Calculated properties

With PBE0-D3(BJ) on r²SCAN+rVV10 geometries, we obtain for the reaction Si-O + CH3OH → Si-OCH3 + H-O of one molecule with one Si-O bond in a-La$_{2}$Si$_{2}$O$_{7}$ (lowest among the bonds of this kind examined) (remark: the same calculation in r2SCAN+rVV10 missed its lab check on reaction energies; a learned potential made the glass; the search is unsure in glasses with a metal; includes a lasting rearrangement of the glass) an overall reaction energy from the free gas molecule and guest-free glass to the product (negative if downhill) of -0.75 eV. With harmonic transition-state theory on r²SCAN+rVV10//rev-vdW-DF2, we obtain for the reaction Al(CH3CH(CH2)CH3)2(acac)* → Al(CH3CH(CH2)CH3)(acac)* + CH3CH(CH2)CH3* on Al-terminated NiAl(100) (acac: acetylacetonate) (remark: the same calculation in rev-vdW-DF2 missed its lab check on barriers) a base-10 logarithm of the forward reaction rate constant in s⁻¹ at 200 °C of 8.0, a base-10 logarithm of the forward reaction rate constant in s⁻¹ at 300 °C of 8.8, a base-10 logarithm of the forward reaction rate constant in s⁻¹ at 400 °C of 9.4, a log₁₀(k_−1/s⁻¹), reverse step, per site with θ = 1 for each reacting adsorbate, T = 300 °C of 1.8 and a log₁₀ of the surface reaction probability per collision from the gas phase at 300 °C of 0.0.